Calculated properties

a-SiO<sub>2</sub> with a surface OH coverage of 4.1 per nm², MoO2Cl2 adsorbed on a full inhibitor layer of bis(dimethylamino)dimethylsilane (bound by SiMe2(NMe2)2 + H* → SiC4H12N* + C2H7N; 2.1 per nm²), less one molecule per cell,, 1.45 nm² periodic slab model; transition-state theory on HSE06-D3(BJ)//r2SCAN+rVV10 (remark: not checked against measurements; a better pose may have been missed; one patch of a glass that a learned potential made; the reference layer relaxed to a lower form; the slab has a lower form; with estimated vibrations); k<sub>B</sub> T² d ln k<sub>des</sub>/dT for molecular desorption at 400 °C: 0.70 eV; log10 of the first-order rate constant for molecular desorption in s⁻¹ at 250 °C: 11.2; log10 of the first-order rate constant for molecular desorption in s⁻¹ at 400 °C: 12.7